Calculated properties

the aqueous cleavage of the Si-Si bond of Si(SiH3)F2-SiH3 (a cluster model of silicon) by HF2⁻, 4 further explicit waters, etchant at 1 mol/L, associative path
functional: PBE0-D3(BJ)/SMD//B3LYP-D4
remark: this method missed its lab check
Gibbs energy ΔG of the post-reactive complex relative to the reactants at infinite separation (25 °C): -109.3 kJ mol⁻¹

the aqueous cleavage of the Si-O bond of Si(OSiH3)F2-OSiH3 (a cluster model of SiO2) by HF with acetic acid, 3 further explicit waters, etchant at 1 mol/L, its parts already together, associative path
functional: LC-ωPBE-D3(BJ)/SMD//B3LYP-D4
remark: this method missed its lab check
Gibbs energy ΔG of the post-reactive complex relative to the reactants at infinite separation (25 °C): 26.4 kJ mol⁻¹

the aqueous cleavage of the Si-Ge bond of Si(OH)2F-GeH3 (a cluster model of SiGe) by OH⁻, 3 further explicit waters, etchant at 1 mol/L, associative path
functional: ωB97M-V/C-PCM//B3LYP-D4
remark: this method missed its lab check
Gibbs energy ΔG of the post-reactive complex relative to the reactants at infinite separation (25 °C): -115.8 kJ mol⁻¹

SiGe etching by aqueous OH⁻ plus N(CH3)4⁺ (cluster GeH2(OH)-SiH3, Ge-Si bond broken), 3 extra explicit H2O, [preassociated etchant] = 1 M, associative mechanism
functional: ωB97M-V/SMD//B3LYP-D4
remark: this method missed its lab check
Gibbs energy ΔG of the post-reactive complex relative to the reactants at infinite separation (25 °C): -10.3 kJ mol⁻¹

Ge–N bond scission by HCl(aq) in the GeF3-NH2 cluster model of an oxidized Ge nitride surface, 3 extra explicit H2O, [preassociated etchant] = 1 M, associative mechanism
functional: ωB97M-V/SMD//B3LYP-D4
remark: this method missed its lab check
Gibbs energy ΔG of the post-reactive complex relative to the reactants at infinite separation (25 °C): -85.3 kJ mol⁻¹

the aqueous cleavage of the Si-C bond of SiF3-CH2NH2 (a cluster model of a low-k film, as made or after a plasma) by HF, 3 further explicit waters, etchant at 1 mol/L, associative path
functional: r2SCAN-D4/SMD//B3LYP-D4
remark: this method missed its lab check
Gibbs energy ΔG of the post-reactive complex relative to the reactants at infinite separation (25 °C): -179.9 kJ mol⁻¹

the aqueous cleavage of the Ge-Ge bond of Ge(OH)3-GeH3 (a cluster model of germanium) by NH2O⁻, 3 further explicit waters, etchant at 1 mol/L, associative path
functional: PBE0-D3(BJ)/SMD//B3LYP-D4
remark: this method missed its lab check
Gibbs energy ΔG of the post-reactive complex relative to the reactants at infinite separation (25 °C): -3.1 kJ mol⁻¹

aqueous cleavage of the Zn-O bond of Zn(OH)(H2O)2-OSn(OH)3 (a cluster model of an oxide of In, Ga, Zn or Sn, such as IGZO or ITO) by HF with H3O⁺, route starting with metal binding of the new group, in 1 M pre-associated etchant with 3 extra explicit solvent waters
functional: ωB97M-V/SMD//B3LYP-D4
remark: this method missed its lab check; includes the metal's uptake of water; the metal may hold too few waters; forms with a further bridge, which can be much lower, were left out
Gibbs energy ΔG of the post-reactive complex relative to the reactants at infinite separation (25 °C): -155.4 kJ mol⁻¹

aqueous-phase scission of the hafnium–oxygen bond in Hf(OH)F2-OHf(OH)3 (a molecular model for HfO2) by the HF2⁻ ion, 3 additional explicit water molecules, 1 M etchant, pathway in which the metal first binds the incoming group
functional: ωB97M-V/C-PCM//B3LYP-D4
remark: this method missed its lab check; includes the metal's uptake of water; the metal may hold too few waters; forms with a further bridge, which can be much lower, were left out
Gibbs energy ΔG of the post-reactive complex relative to the reactants at infinite separation (25 °C): -256.0 kJ mol⁻¹

neutral Si–Ge bond hydrolysis in Si(GeH3)(OH)F–GeH3 (SiGe cluster model) in water, +3 explicit H2O, pure H2O, associative
functional: ωB97M-V/C-PCM//B3LYP-D4
remark: this method missed its lab check
Gibbs energy ΔG of the post-reactive complex relative to the reactants at infinite separation (25 °C): -83.0 kJ mol⁻¹

Al–O bond scission in Al(OH)2(H2O)-OAl(OH)2(H2O), a molecular model of Al2O3, via acidic hydrolysis with H3O⁺ in water, hydrolysis reaction, 3 additional explicit waters, etchant concentration 1 mol/L
functional: LC-ωPBE-D3(BJ)/SMD//B3LYP-D4
remark: this method missed its lab check; includes the metal's uptake of water; the metal may hold too few waters; forms with a further bridge, which can be much lower, were left out
Gibbs energy ΔG of the post-reactive complex relative to the reactants at infinite separation (25 °C): -23.8 kJ mol⁻¹

HF-induced splitting of SiF3-OSiH3 (SiO2 model cluster) at its Si–O bond under aqueous conditions, 6 added explicit waters, c(etchant) = 1 mol/L, along the associative path
functional: ωB97M-V/C-PCM//B3LYP-D4
remark: this method missed its lab check
Gibbs energy ΔG of the post-reactive complex relative to the reactants at infinite separation (25 °C): 13.2 kJ mol⁻¹

reaction in water of the HF2⁻ anion with the silicon nitride model compound Si(NH2)2(OH)-NHSiH3 to break the Si–N bond, 6 added explicit waters, c(etchant) = 1 mol/L, along the associative path
functional: PBE0-D3(BJ)/SMD//B3LYP-D4
remark: this method missed its lab check
Gibbs energy ΔG of the post-reactive complex relative to the reactants at infinite separation (25 °C): -55.4 kJ mol⁻¹

Al–O bond scission in Al(OH)F(H2O)-OAl(OH)2(H2O), a molecular model of Al2O3, via acidic hydrolysis with H3O⁺ in water, hydrolysis reaction, 3 additional explicit waters, etchant concentration 1 mol/L
functional: ωB97M-V/SMD//B3LYP-D4
remark: this method missed its lab check; includes the metal's uptake of water; the metal may hold too few waters; forms with a further bridge, which can be much lower, were left out
Gibbs energy ΔG of the post-reactive complex relative to the reactants at infinite separation (25 °C): -40.8 kJ mol⁻¹

neutral Si–N hydrolysis of SiF3-N(SiH3)2 (Si3N4 cluster model) in water, no further explicit waters, etchant at 1 mol/L, associative path
functional: LC-ωPBE-D3(BJ)/SMD//B3LYP-D4
remark: this method missed its lab check
Gibbs energy ΔG of the post-reactive complex relative to the reactants at infinite separation (25 °C): -8.4 kJ mol⁻¹

neutral Si–O bond hydrolysis in Si(OSiH3)F2–OSiH3 (SiO2 cluster model) in water, +2 explicit H2O, pure H2O, associative
functional: ωB97M-V/C-PCM//B3LYP-D4
remark: this method missed its lab check
Gibbs energy ΔG of the post-reactive complex relative to the reactants at infinite separation (25 °C): 32.5 kJ mol⁻¹